Crystal  Space group  Case  Functional  Volume [Å³/atom]
Fe8Rh3Pt2Ni3  Amm2  -  DFT (PBEsol)  12.2
double perovskite Ca2CoTeO6  -  spins alternating (001) planes  r2SCAN meta-GGA  11.8